Calculated properties

Crystal, System, Theory, Remark, Quadrupole coupling C_Q of ¹⁷O [MHz]
InGaZnO4 in the amorphous state, "O atom (bonded to 1 In, 1 Ga and 1 Zn; 2.20 Å from the defect) at interstitial H (charge -1; as a hydroxyl; nearest metals Ga at 2.5 Å, Ga at 2.5 Å, Ga at 2.8 Å, Ga at 2.9 Å and In at 3.0 Å)", HSE06 on r2SCAN geometries, "such values missed their lab check; a learned potential made the glass; metals trap two of the electrons, and in HSE06 such forms are almost never as stable as charge +1; includes a lasting rearrangement of the glass", 3.10